DFT results

clean InP(110) surface, reaction Sb (adatom) + P (top layer) → Sb (top layer) + P (adatom) (an adatom's exchange into the top layer), periodic surface cell, 1.47 nm²; r2SCAN+rVV10; zero-point correction to the reaction energy: 0.00 eV
Pd3Se2Tl2 (R-3m, No. 166), relaxed using the r2SCAN functional; r2SCAN + Boltzmann transport with a constant mean free path (remark: this method missed its lab check; the bands' parts of the mean Hall coefficient nearly cancel, so unequal scattering could change even its sign); apparent carrier density from the size of the mean Hall coefficient at 295 K: 5.93 ×10²² cm⁻³; Hall mobility at 295 K per nm of mean free path: 0.466 cm²/(V s)